Calculated properties

SrCuO2 [Cmcm], at 15 GPa by PET-MAD-S 1.6 (machine-learned potential) -> volume per atom 12.5 Å³/atom
ordered Cd0.5Hg0.5Se0.25Te0.75 [P3m1] by MACE-MPA-0 (machine-learned potential) -> volume per atom 35.4 Å³/atom
HfZr2N [Immm], +0.75% biaxial strain in the (001) plane by PET-OMat-S (machine-learned potential) -> volume per atom 18.3 Å³/atom
ScRuZn5 intermetallic [P4/mmm] by HSE06 -> volume per atom 17.1 Å³/atom